Simulation summary

Task: estimate the HSE06 on r²SCAN geometries result for an In atom (bonded to 5 O at 2.05 to 2.16 Å) in a-InGaZnO (In:Ga:Zn = 10:1:1) (defect-free quenched configuration #1) (remark: such values missed their lab check, which had only other elements; a learned potential made the glass).
Answer: quadrupole coupling C_Q of ¹¹⁵In -216 MHz